Simulation summary

ωB97M-V/SMD//B3LYP-D4 run on transition state 2 for oxidative attack of aqueous H2O2 on the In-P bond of the InP model cluster In(OH)2(H2O)-PH2, 3 further explicit waters, etchant at 1 mol/L, multistep oxidation; at this point: In-O forms finished: In-P Wiberg bond order (bond to the leaving group) = 0.68, intrinsic atomic orbital charge on the central In = 1.35 e, intrinsic atomic orbital charge on the leaving P = 0.87 e, In-O Wiberg bond order (forming bond) = 0.14